Q: What does r2SCAN meta-GGA give for CuAlSnS4 (Imma)?
A: The bulk elastic modulus is 87 GPa.